Simulation summary

## MgMnSiO4 (space group Pnma)
r2SCAN+U results
max. atomic moment: 4.24 μB
Js: 0.00 T
FM stabilisation energy against the most favourable competing order: -14 meV per magnetic atom

## Ca2MnZr3O9 (space group #147)
r²SCAN results
max. atomic moment: 4.18 μB
Js: 0.00 T
FM stabilisation energy against the most favourable competing order: -8 meV per magnetic atom

## cupric chromate (CuCrO4) (space group #2)
r2SCAN+U+rVV10 results
max. atomic moment: 0.70 μB
Js: 0.00 T
FM stabilisation energy against the most favourable competing order: -7.9 meV per magnetic atom

## RbFe6Co14Ga10 (space group #115)
r²SCAN results
remark: the magnetic order is undecided
max. atomic moment: 2.98 μB
Js: 0.95 T
abs(P(EF)): 9 %
FM stabilisation energy against the most favourable competing order: 0.0 meV per magnetic atom

## Sr2La3Ge3 (space group P63/mcm)
r2SCAN+rVV10 results
remark: the magnetic order is undecided
max. atomic moment: 0.08 μB
Js: 0.05 T
abs(P(EF)): 21 %

## PaCu2Si2 (space group #139)
r²SCAN results
remark: the magnetic order is undecided
max. atomic moment: 0.22 μB
Js: 0.05 T
abs(P(EF)): 20 %
FM stabilisation energy against the most favourable competing order: 1 meV per magnetic atom

## Na17CaMg18RhBi17 (space group #8)
r2SCAN+rVV10 results
remark: the magnetic order is undecided
max. atomic moment: 0.07 μB
Js: 0.01 T
abs(P(EF)): 95 %

## NaDyCu6O8 (space group #200)
r2SCANh results
remark: 4f moments left out
max. atomic moment: 0.64 μB
Js: 0.00 T
FM stabilisation energy against the most favourable competing order: -59 meV per magnetic atom

## HfMn2Pt3Sb3 (space group #44)
r²SCAN results
max. atomic moment: 4.27 μB
Js: 0.56 T
abs(P(EF)): 92 %
FM stabilisation energy against the most favourable competing order: 38 meV per magnetic atom

## HgMn6O13 (space group R-3)
r2SCAN+U results
remark: the magnetic order is undecided
max. atomic moment: 2.66 μB
Js: 0.84 T
FM stabilisation energy against the most favourable competing order: 0.0 meV per magnetic atom

## MnTi6C3O6 (space group #162)
r²SCAN results
remark: the magnetic order is undecided
max. atomic moment: 4.21 μB
Js: 0.00 T
abs(P(EF)): 0.00 %
FM stabilisation energy against the most favourable competing order: -2 meV per magnetic atom

## Ti4Au6N3 (space group #123)
r²SCAN results
remark: the magnetic order is undecided
max. atomic moment: 0.75 μB
Js: 0.00 T
abs(P(EF)): 0.00 %
FM stabilisation energy against the most favourable competing order: 0.0 meV per magnetic atom

## La7Ni8InO16(O2)8 (space group #1)
r2SCAN+U results
max. atomic moment: 0.96 μB
Js: 0.00 T
FM stabilisation energy against the most favourable competing order: -5 meV per magnetic atom

## Mo7Si16AsO48 (space group #1)
HSE06 results
remark: the magnetic order is undecided
max. atomic moment: 1.00 μB
Js: 0.01 T
FM stabilisation energy against the most favourable competing order: -14 meV per magnetic atom

## YSc2Co12Ga3 (space group #191)
r²SCAN results
max. atomic moment: 1.77 μB
Js: 0.00 T
abs(P(EF)): 0.00 %
FM stabilisation energy against the most favourable competing order: -17 meV per magnetic atom

## Cu2PdPt2O5 (space group Cccm)
r²SCAN results
max. atomic moment: 0.58 μB
Js: 0.00 T
FM stabilisation energy against the most favourable competing order: -42.9 meV per magnetic atom

## PdTi4Te8 (space group #164)
r²SCAN results
remark: the magnetic order is undecided
max. atomic moment: 0.35 μB
Js: 0.00 T
abs(P(EF)): 0.00 %
FM stabilisation energy against the most favourable competing order: -3.8 meV per magnetic atom

## Gd8V7O24 (space group #2)
r2SCAN+U results
remark: the magnetic order is undecided
max. atomic moment: 6.85 μB
Js: 1.15 T
FM stabilisation energy against the most favourable competing order: -14 meV per magnetic atom

## Co4NiGe (space group C2/m)
r²SCAN results
max. atomic moment: 2.05 μB
Js: 1.29 T
abs(P(EF)): 56 %
FM stabilisation energy against the most favourable competing order: 19.8 meV per magnetic atom

## Ti4Ru3 (space group #148)
r²SCAN results
max. atomic moment: 1.14 μB
Js: 0.00 T
abs(P(EF)): 0.00 %
FM stabilisation energy against the most favourable competing order: -25 meV per magnetic atom

## GdAg11AlAs3Se16 (space group Pm)
r2SCAN+rVV10 results
remark: the magnetic order is undecided
max. atomic moment: 6.99 μB
Js: 0.10 T
FM stabilisation energy against the most favourable competing order: -2 meV per magnetic atom

## AgHfF6 (space group #12)
r2SCAN+rVV10 results
max. atomic moment: 0.64 μB
Js: 0.00 T
FM stabilisation energy against the most favourable competing order: -7 meV per magnetic atom

## Hf10PdC8S4 (space group #10)
r²SCAN results
remark: the magnetic order is undecided
max. atomic moment: 0.29 μB
Js: 0.00 T
abs(P(EF)): 0.00 %
FM stabilisation energy against the most favourable competing order: -1 meV per magnetic atom

## Ba32Ga12O (space group #1)
r2SCAN+rVV10 results
max. atomic moment: 0.29 μB
Js: 0.01 T
abs(P(EF)): 67 %
FM stabilisation energy against the most favourable competing order: 9 meV per magnetic atom